r2SCAN meta-GGA predicts that an ordinary bond between two Si atoms with extra O close to where SiO2 meets the (001) face of silicon (interface model 3) (1.6 angstroms inside the silicon from interface 1) (remark: one site in one model; shallow levels aren't counted) has a stable charge across the gap of Si of 0.00 e.